Ni3Al (space group Fm-3m) by DFT-LDA → electronic density of states near the Fermi level (within about 0.2 eV) 0.668 states/eV per atom, mean Fermi velocity ⟨vF⟩ 3.257 10⁵ m/s
MoN₂O₂Pr₂ (space group No. 187), pressure: 2.5 GPa by r2SCAN meta-GGA → electronic density of states near the Fermi level (within about 0.2 eV) 1.316 states/eV per atom, maximum local spin moment 1.916 μB
CSiZr₂ (space group No. 59), pressure: 3 GPa by r2SCAN meta-GGA → electronic density of states near the Fermi level (within about 0.2 eV) 0.224 states/eV per atom
HfN₂Nb (space group No. 141), lattice parameters set to TiNbN₂ values by DFT-LDA → electronic density of states near the Fermi level (within about 0.2 eV) 0.385 states/eV per atom
NbO₄Ti (space group No. 119) by DFT-LDA → electronic density of states near the Fermi level (within about 0.2 eV) 0.677 states/eV per atom, near-EF spin polarization 50.70 %, maximum local spin moment 0.395 μB
A15 SiV₃ (space group No. 223), biaxially strained by +1% in the (111) plane by DFT (PBEsol) → electronic density of states near the Fermi level (within about 0.2 eV) 1.485 states/eV per atom, E_strained − E_unstrained 2.082 meV per atom, direction-averaged in-plane stress σip (positive for tension) 2.743 GPa
Au₇Cu₃ (space group No. 5), biaxially strained by -1.5% in the (100) plane by WC (remark: doubtful: the k-mesh, or the interpolation on it, may be too coarse) → electronic density of states near the Fermi level (within about 0.2 eV) 0.304 states/eV per atom
O₂PbSeSn (space group No. 123) by r2SCAN meta-GGA (remark: doubtful) → electronic density of states near the Fermi level (within about 0.2 eV) 0.077 states/eV per atom
SiSn (space group No. 119) by revPBE → electronic density of states near the Fermi level (within about 0.2 eV) 0.399 states/eV per atom, mean Fermi velocity ⟨vF⟩ 12.46 10⁵ m/s
ClPSc₂ (space group No. 69), pressure: 6 GPa by LDA (VWN) → electronic density of states near the Fermi level (within about 0.2 eV) 0.640 states/eV per atom
ThCr2Si2-type SrPd2Sb2 (space group I4/mmm), -0.75% biaxial strain in the (001) plane by DFT (PBE) → electronic density of states near the Fermi level (within about 0.2 eV) 0.398 states/eV per atom, E_strained − E_unstrained 0.761 meV per atom, direction-averaged in-plane stress σip (positive for tension) -0.687 GPa
V6CuNi (space group Pm-3) by r2SCAN meta-GGA → electronic density of states near the Fermi level (within about 0.2 eV) 1.369 states/eV per atom
GeNiPtSi (space group No. 6), biaxially strained by -2% in the (100) plane by DFT (PBEsol) → electronic density of states near the Fermi level (within about 0.2 eV) 0.244 states/eV per atom, direction-averaged in-plane stress σip (positive for tension) -5.165 GPa
AuSn8Sb (space group C222), +2.25% biaxial strain in the (001) plane by r2SCAN meta-GGA → electronic density of states near the Fermi level (within about 0.2 eV) 0.450 states/eV per atom, E_strained − E_unstrained 6.308 meV per atom, direction-averaged in-plane stress σip (positive for tension) 1.598 GPa
BaHfZn₂ (space group No. 123) by DFT-LDA → electronic density of states near the Fermi level (within about 0.2 eV) 0.656 states/eV per atom, mean Fermi velocity ⟨vF⟩ 3.998 10⁵ m/s
MoReS₄ (space group No. 6) by DFT-LDA → electronic density of states near the Fermi level (within about 0.2 eV) 0.469 states/eV per atom
IrPtGeSi (space group Pm) by BLYP → electronic density of states near the Fermi level (within about 0.2 eV) 0.166 states/eV per atom
MoSi₄Ti₃ (space group No. 6) by SCAN → electronic density of states near the Fermi level (within about 0.2 eV) 0.546 states/eV per atom
C₂Pb₃Si₃ (space group No. 156) by TPSS → electronic density of states near the Fermi level (within about 0.2 eV) 0.396 states/eV per atom
AsGa₃Sb₂ (space group No. 156) by DFT (PBEsol) → electronic density of states near the Fermi level (within about 0.2 eV) 0.035 states/eV per atom
simple cubic Bi by DFT (PBE) → electronic density of states near the Fermi level (within about 0.2 eV) 0.565 states/eV per atom, mean Fermi velocity ⟨vF⟩ 16.41 10⁵ m/s
La₂MoN₄V (space group No. 187), biaxially strained by +3% in the (0001) plane by DFT (PBEsol) → electronic density of states near the Fermi level (within about 0.2 eV) 0.413 states/eV per atom, E_strained − E_unstrained 17.27 meV per atom, direction-averaged in-plane stress σip (positive for tension) 6.977 GPa
Hf₃S₂Se₃Te (space group No. 156), biaxially strained by -1.2% in the (0001) plane by rev-vdW-DF2 → electronic density of states near the Fermi level (within about 0.2 eV) 0.150 states/eV per atom, E_strained − E_unstrained 2.803 meV per atom, direction-averaged in-plane stress σip (positive for tension) -1.599 GPa
Co₃GeHf₃Si₂ (space group No. 174), lattice parameters set to Ti₃Co₃GeSi₂ values by r2SCAN meta-GGA → electronic density of states near the Fermi level (within about 0.2 eV) 0.552 states/eV per atom
NbO₆Pb₂Ti (space group No. 123), pressure: 15 GPa by DFT (PBE) → electronic density of states near the Fermi level (within about 0.2 eV) 0.242 states/eV per atom
L12 Co₃Ti by DFT-LDA → electronic density of states near the Fermi level (within about 0.2 eV) 1.382 states/eV per atom, mean Fermi velocity ⟨vF⟩ 2.339 10⁵ m/s, maximum local spin moment 0.000 μB
TaNbP2 (space group Pmm2) by DFT (PBEsol) → electronic density of states near the Fermi level (within about 0.2 eV) 0.190 states/eV per atom
C₄NbTa₂Ti (space group No. 65) by DFT (PBEsol) → electronic density of states near the Fermi level (within about 0.2 eV) 0.334 states/eV per atom
CsTlF3 (space group Pm-3m) by r2SCAN meta-GGA → electronic density of states near the Fermi level (within about 0.2 eV) 0.191 states/eV per atom
Al₂CaSi₂ (space group No. 164), +3% equibiaxial strain in (0001), other strain components zero by PBEsol+D3 → electronic density of states near the Fermi level (within about 0.2 eV) 0.170 states/eV per atom, E_strained − E_unstrained 20.02 meV per atom, direction-averaged in-plane stress σip (positive for tension) 4.859 GPa
CoGaHf (space group No. 189) by optB88-vdW → electronic density of states near the Fermi level (within about 0.2 eV) 0.697 states/eV per atom
O₅V₂ (space group No. 139) by DFT (PBE) → electronic density of states near the Fermi level (within about 0.2 eV) 0.283 states/eV per atom